Calculated properties

compound & symmetry & theory & remark & ΔEf [eV/atom] & experimental value \\
\hline
AlAu2Cu9 & P-3m1 & MACE-MPA-0 (machine-learned potential) & - & -0.07 & - \\
ordered InP0.75Sb0.25 & #160 & SCAN & doubtful: it includes the strain energy of another functional's geometry & -0.25 & - \\
Sn4PbGeSi2 & #82 & vdW-DF-cx & - & 0.16 & - \\
titanium molybdenum nitride (TiMoN) & #157 & r2SCAN meta-GGA & - & -1.02 & - \\
AgInGeS4 & I-4 & PBEsol+D3 & - & -0.50 & - \\
BaSrBi10 & C2/m & HSE06 hybrid DFT & - & -0.29 & - \\
Pb3SSe2 & #12 & PET-OMat-S (machine-learned potential) & - & -0.56 & - \\
ordered W1.5Mo1.5Sn0.5Ge0.5 & #146 & LDA+SOC & doubtful: it includes the strain energy of another functional's geometry & 0.09 & - \\
cesium mercury indium chloride (CsHgInCl6) & #149 & MS-B86bl & - & -1.11 & - \\
Zr4PdAu & Cmmm & SevenNet-l3i5 (machine-learned potential) & - & -0.43 & - \\
In4AlN2As3 & R3m & DFT (PBEsol) & - & -0.04 & - \\
magnesium orthotitanate (Mg2TiO4) & #74 & r²SCAN+D3(BJ) & - & -3.18 & Mg2TiO4 (Fd-3m): formation enthalpy = -2165 kJ/mol (298 K) \\
ordered Ba0.5Sr0.5Sc2InGa & #38 & r²SCAN+rVV10+SOC & - & -0.37 & - \\
Sc2Mn3Ir & R-3m & DFT-LDA & doubtful: it includes the strain energy of another functional's geometry & -0.41 & - \\
SrCuBi & I41md & PET-OMat-S (machine-learned potential) & - & -0.46 & - \\
niobium tungsten titanium carbide (Nb2W2TiC5) & #156 & DFT (PBEsol) & - & -0.22 & - \\
lithium yttrium arsenide (Li3YAs2) & #164 & PET-MAD-S 1.6 (machine-learned potential) & - & -1.16 & - \\
Ti-Mn-Pd compound Ti3Mn2Pd & #123 & BLYP & - & -0.46 & - \\
strontium silver nitride (Sr4Ag2N) & #139 & PET-OMat-S (machine-learned potential) & - & -0.35 & - \\
strontium lead tin telluride (SrPb2SnTe4) & #123 & r2SCAN meta-GGA & - & -0.81 & - \\
scandium gallium aluminum arsenide (Sc2Ga2AlAs5) & #119 & r2SCAN meta-GGA & - & -0.69 & - \\
In2Al2As3P & Amm2 & DFT-LDA & - & -0.36 & - \\
Pd6Cu2AgZn3 & P-1 & DFT (PBEsol) & - & -0.25 & - \\
hafnium zirconium oxide (Hf2Zr2O) & #123 & LAK & - & -1.14 & - \\
Zr2VGa3 & R-3m & r2SCAN meta-GGA & - & -0.54 & - \\
ScNi2P2 & P-3m1 & HSE06 hybrid DFT & doubtful: it includes the strain energy of another functional's geometry & -0.93 & - \\
Mg4IrPtIn2 & P-6m2 & r2SCAN meta-GGA & - & -0.49 & - \\
lithium zinc chloride (LiZnCl3) & #36 & vdW-DF2 & - & -1.67 & - \\
Al-Au compound AlAu3 & #221 & r2SCAN meta-GGA & - & -0.16 & - \\
MgCd2O3 & Cc & r2SCAN meta-GGA & - & -1.72 & - \\
ordered In0.5Al1.5PBi & #38 & r²SCAN+D4 & doubtful: it includes the strain energy of another functional's geometry & -0.18 & - \\
LiAgAlGaS4 & #82 & DFT (PBEsol) & - & -0.89 & - \\